rev-vdW-DF2 predicts that trigonal MoWSn2S8 (space group P3m1, No. 156) (uniaxial [1-100] strain of -0.5%) has an applied uniaxial stress (σ > 0 for tension) of -0.894 GPa.

evGW@r2SCAN predicts that tetragonal HgI (space group I4/mmm, No. 139) (at 0.5 gigapascals) has a calculated smallest valence-to-conduction band gap at the same k-point of 3.313 eV.

PET-OMAD-S (machine-learned potential) predicts that rhombohedral BiScS3 (space group R3c, No. 161) (ε_biax = -1% in the (0001) plane) has an average volume per atom of 23.2 Å^3/atom.

SevenNet-0 (machine-learned potential) gives cubic SnTiCa2O6 (space group Fm-3m, No. 225) (remark: without LO-TO splitting) a highest optical phonon frequency at Γ of 844 cm-1.

r²SCAN predicts that cubic In2CaO4 (space group Fd-3m, No. 227) has a calculated smallest valence-to-conduction band gap at the same k-point of 2.599 eV. Experiment gives In2CaO4 (Pnma) a band gap of 3.2 eV (powder, approximate, RuO2-loaded photocatalyst).

HSE06 predicts that Cu3NbS4 (space group I-42m) (on the lattice of Cu3NbSe4) has a calculated VBM–CBM gap of 1.38 eV.

r²SCAN predicts that rhombohedral RhNaF6 (space group R-3, No. 148) (remark: doubtful) has an average volume per atom of 13.7 Å^3/atom.

PBEsol gives vacancy-ordered double perovskite HfCs2Br6 (in the unit cell of Cs2PoBr6) a lowest zone-center optical phonon frequency (negative if imaginary) of 26.52 cm-1, an average electronic part of the relative permittivity of 3.343, a static refractive index n(0) averaged over directions of 1.828 and an optical anisotropy Δn (ne − no) of 0.000.

PET-OMat-S (machine-learned potential) gives cubic VKBr6 (space group F-43m, No. 216) an average volume per atom of 36.0 Å^3/atom.

PBEsol predicts that hexagonal Al2Ni4TiSc (space group P-6m2, No. 187) has a C33 of 216.0 GPa, a C44 of 39.83 GPa, a Poisson's ratio (Hill) of 0.340, a longitudinal sound velocity vl (polycrystalline) of 6.100 km s⁻¹, a polycrystalline transverse sound velocity of 3.003 km s⁻¹ and a Debye temperature from elastic constants of 421.3 K.

HSE06 predicts that rhombohedral PdSrF6 (space group R-3, No. 148) has a calculated smallest valence-to-conduction band gap at the same k-point of 4.633 eV, a shear modulus (VRH average) of 10.45 GPa, a Hill Young's modulus EH of 22.51 GPa, a C11 of 19.65 GPa, a C12 of -5.46 GPa and a C13 of 8.86 GPa.

G0W0+BSE gives triclinic C6H8B2O4 (space group P-1, No. 2) (ε_biax = +1.2% in the (010) plane) a binding energy of the lowest Q = 0 exciton of 1.507 eV, a lowest bright exciton energy of 4.413 eV and a refractive index at λ = 589 nm from the Bethe–Salpeter equation of 1.735.

PET-MAD-S 1.6 (machine-learned potential) predicts that tetragonal Nb5Ta2 (space group I4/mmm, No. 139) has a lowest zone-center optical phonon frequency (negative if imaginary) of 40.05 cm-1.

GLLB-SC predicts that rhombohedral LiH3N3C3Se3Cl (space group R3m, No. 160) (at 8 gigapascals) has a calculated VBM–CBM gap of 1.40 eV.

LDA gives triclinic C4H4Br2 (space group P-1, No. 2) a conduction-band effective mass of 1.60 m0.

r²SCAN gives Co2AlSi (space group Fm-3m) (spins ferromagnetic) a formation energy from the elements of -0.53 eV per atom.